First-principles data

Calculations on A15 V3Ge(100) surface [No. 223] (terminated by V over V2Ge) with DFT (r2SCAN) yield a WF of 3.5 eV.
Calculations on the (201) surface of Zr2WSi2 [P4/mbm] (ending in Si over Zr) with DFT (r2SCAN) yield a WF of 4.3 eV.